Calculated properties

crystal, system, method, remark, excess energy over a mechanical mixture of 0.75 perovskite SrTiO₃ and 0.25 perovskite SrZrO₃ [meV per formula unit]
superlattice of alternating (001) layers of perovskite SrTiO₃ and SrZrO₃, "3 and 1 cation planes in turn, stress-free", HSE06 on r2SCAN+rVV10 geometries, not checked against measurements, 54.0